Computed values

Compound & Symmetry & Theory & Result \\
\hline
TaFeTe₂ & Cm & r²SCAN+rVV10 & single-crystal elastic constant C46 2.4 GPa \\
AsO2 & P-1 & r²SCAN+rVV10 shifted to the HSE06 gap & long-wavelength limit of the optical refractive index n_∞ 1.91; high-frequency relative permittivity 3.64; real refractive index (589 nm) 1.95; birefringence in the long-wavelength limit 0.145; double refraction for 589 nm light 0.162; reciprocal dispersive power 33 \\
IrAgF₅ & C2/c & r2SCAN & single-crystal elastic constant C46 1.8 GPa \\
IrY₂Si & P2₁/m & r2SCAN & shear modulus of elasticity 30.0 GPa; E 81.5 GPa; transverse contraction ratio 0.36; crystallographic density D_x 7.47 g/cm3; inverse volume compressibility 96.1 GPa; universal anisotropy factor A_U 0.67 \\